First-principles data

formula, case, method, remark, "spectral width of the emission at T = 0 K (e⁻ capture, initial q = +5) [eV]"
monoclinic HfO2, "nitrogen at the oxygen position, 3-coordinate O site, mean O–Hf bond length 2.08 Å, spin-only moments 0 μB (charge +5) and 1 μB (charge +4)", HISS, it has rearranged away from the named sites; an unsure charge correction; such values missed their lab check, 0.62